First-principles data

1. Ti6Al3C2N [P6322]: PET-OMat-S (machine-learned potential) formation energy from the elements -0.90 eV per atom
2. ZrV2B2 [I4/mmm, no. 139], Mo substituting for vanadium (Mo_V), 1 out of 10: optB88-vdW (remark: doubtful: it includes the strain energy of another functional's geometry) substitutional energy 0.17 eV
3. NaLiB12C2 [Pm]: HSE12s harmonic mean of the directional hole effective masses 0.430 m₀, energy of mixing ΔE_mix (reference states: LiB6C and NaB6C, both in space group Amm2) 0.558 meV/atom
4. Ba5Ga2Al3Sn [P-6m2, no. 187], Cd substituting for Ga (Cd_Ga), 1 out of 6: hybrid DFT (HSE06) density of states within about 0.4 eV of the Fermi energy 0.302 states/eV per atom